DFT results

According to MACE-MPA-0 (machine-learned potential), Ga$_{7}$P$_{3}$As$_{3}$Sb [R3m, rhombohedral] (under uniaxial strain of +2.4% in the [0001] direction) has a total energy per atom referenced to zero strain of 4.624 meV atom⁻¹ and a tension-positive uniaxial stress of 2.645 GPa.
At the DFT (r2SCAN) level, CZTS [I$\bar{4}$, tetragonal] (-4.5% [001] uniaxial strain, lateral dimensions fixed) shows a total energy per atom referenced to zero strain of 13.47 meV atom⁻¹ and a tension-positive uniaxial stress of -4.962 GPa.
According to r2SCAN+D3(BJ), InGaSeTe [P3m1] (-0.5% biaxial strain in the (0001) plane) has a total energy per atom referenced to zero strain of 0.410 meV atom⁻¹ and an avg. in-plane stress (+ = tension) of -0.441 GPa.
At the PET-OMat-S (machine-learned potential) level, VTl$_{2}$F$_{4}$ (vanadium thallium fluoride) [I4/mmm, tetragonal] (biaxial ε$_{∥}$ = +0.8%, (001) plane) shows a total energy per atom referenced to zero strain of 0.653 meV atom⁻¹ and an avg. in-plane stress (+ = tension) of 0.712 GPa.
At the DFT (r2SCAN) level, InAlP$_{2}$ (indium aluminum phosphide) [P$\bar{4}$m2, tetragonal] (biaxial ε$_{∥}$ = -1.5%, (100) plane) shows a total energy per atom referenced to zero strain of 5.171 meV atom⁻¹ and an avg. in-plane stress (+ = tension) of -2.421 GPa.
According to DFT (r2SCAN), SrAl2O4 [C2] (-1.5% biaxial strain in the (010) plane) has a total energy per atom referenced to zero strain of 2.945 meV atom⁻¹ and an avg. in-plane stress (+ = tension) of -2.307 GPa.
According to rVV10, Bi2Se2IBr [Pm] (+0.8% uniaxial strain along [001]) has a total energy per atom referenced to zero strain of 0.203 meV atom⁻¹ and a tension-positive uniaxial stress of 0.236 GPa.
According to PET-OMAD-S (machine-learned potential), Rb$_{2}$AuCl (rubidium gold chloride) [Cmcm, orthorhombic] (under uniaxial strain of +1.2% in the [010] direction) has a total energy per atom referenced to zero strain of 0.313 meV atom⁻¹ and a tension-positive uniaxial stress of 0.234 GPa.
According to r2SCAN+rVV10, MgB$_{2}$GeO$_{6}$ [R$\bar{3}$, rhombohedral] (biaxial ε$_{∥}$ = +1.5%, (11$\bar{2}$0) plane) has a total energy per atom referenced to zero strain of 4.264 meV atom⁻¹ and an avg. in-plane stress (+ = tension) of 5.119 GPa.
At the BLYP level, lanthanum diselenide [Immm, orthorhombic] (biaxial ε$_{∥}$ = +0.75%, (010) plane) shows a total energy per atom referenced to zero strain of 0.797 meV atom⁻¹ and an avg. in-plane stress (+ = tension) of 0.503 GPa.
At the PET-OMat-S (machine-learned potential) level, Cu4Ni2Sn3Sb3 [R32] (+3% biaxial strain in the (11-20) plane) shows a total energy per atom referenced to zero strain of 11.47 meV atom⁻¹ and an avg. in-plane stress (+ = tension) of 3.323 GPa.
At the optB88-vdW level, Na2InGaH4 [Amm2] (+0.8% uniaxial strain along [001]) shows a total energy per atom referenced to zero strain of 0.056 meV atom⁻¹ and a tension-positive uniaxial stress of 0.291 GPa.
According to optB88-vdW, GaAlNP [P3m1, trigonal] (under uniaxial strain of -1.5% in the [11$\bar{2}$0] direction) has a total energy per atom referenced to zero strain of 1.674 meV atom⁻¹ and a tension-positive uniaxial stress of -2.392 GPa.
At the DFT-LDA level, CdZn$_{3}$S$_{4}$ (cadmium zinc sulfide) [Amm2, orthorhombic] (biaxial ε$_{∥}$ = +1.6%, (001) plane) shows a total energy per atom referenced to zero strain of 2.357 meV atom⁻¹ and an avg. in-plane stress (+ = tension) of 1.255 GPa.
At the DFT-LDA level, aluminum niobate [P2/c, monoclinic] (biaxial ε$_{∥}$ = -2%, (100) plane) shows a total energy per atom referenced to zero strain of 4.515 meV atom⁻¹ and an avg. in-plane stress (+ = tension) of -2.896 GPa.
At the DFT-LDA level, rock-salt gallium nitride [Fm$\bar{3}$m, cubic] (biaxial ε$_{∥}$ = +4.5%, (110) plane) shows a total energy per atom referenced to zero strain of 59.42 meV atom⁻¹ and an avg. in-plane stress (+ = tension) of 20.85 GPa.
According to DFT (PBEsol), Mg2Sn2P3As [C2] (+0.75% biaxial strain in the (001) plane) has a total energy per atom referenced to zero strain of 0.787 meV atom⁻¹ and an avg. in-plane stress (+ = tension) of 0.658 GPa.
At the DFT-LDA level, magnesium cyanamide [R$\bar{3}$m, rhombohedral] (under uniaxial strain of +0.5% in the [0001] direction) shows a total energy per atom referenced to zero strain of 0.263 meV atom⁻¹ and a tension-positive uniaxial stress of 1.887 GPa.
At the DFT (r2SCAN) level, In$_{4}$AsPSb$_{2}$ [I$\bar{4}$, tetragonal] (under uniaxial strain of -1% in the [001] direction) shows a total energy per atom referenced to zero strain of 0.445 meV atom⁻¹ and a tension-positive uniaxial stress of -0.457 GPa.
At the PET-OMAD-S (machine-learned potential) level, 2H-silver aluminate (under uniaxial strain of +2% in the [0001] direction) shows a total energy per atom referenced to zero strain of 5.835 meV atom⁻¹ and a tension-positive uniaxial stress of 8.389 GPa.
According to HSEsol, SnSi$_{6}$C [P$\bar{4}$2m, tetragonal] (biaxial ε$_{∥}$ = -1.2%, (001) plane) has a total energy per atom referenced to zero strain of 3.142 meV atom⁻¹ and an avg. in-plane stress (+ = tension) of -2.364 GPa.
According to DFT (r2SCAN), Ba2CaZn3O3S3 [R3] (-4.5% biaxial strain in the (0001) plane, other dimensions held) has a total energy per atom referenced to zero strain of 46.67 meV atom⁻¹ and an avg. in-plane stress (+ = tension) of -9.263 GPa.
According to DFT (r2SCAN), ScIn$_{3}$GaN$_{5}$ (scandium indium gallium nitride) [R3m, rhombohedral] (ε$_{biax}$ = -2.25% in the (0001) plane, all other strains zero) has a total energy per atom referenced to zero strain of 16.89 meV atom⁻¹ and an avg. in-plane stress (+ = tension) of -8.684 GPa.
According to DFT (PBEsol), Mg$_{2}$Zn$_{2}$SSe$_{3}$ [P3m1, trigonal] (+2% [11$\bar{2}$0] uniaxial strain, lateral dimensions fixed) has a total energy per atom referenced to zero strain of 2.378 meV atom⁻¹ and a tension-positive uniaxial stress of 1.607 GPa.